Computed values

Cd2 Mg2 Se1 Te5 Zn2 (No. 5)
functional: DFT-r2SCAN
formation energy: -0.76 eV/atom

L12 PtPd3 (Pm-3m)
functional: DFT (LDA)
formation energy: -0.02 eV/atom

La6Al3ZnCd2 (Cmmm)
functional: DFT-PBEsol
formation energy: -0.32 eV/atom

Ag1 Ba1 Hf1 Na1 Se4 (No. 82)
functional: DFT-r2SCAN
formation energy: -1.41 eV/atom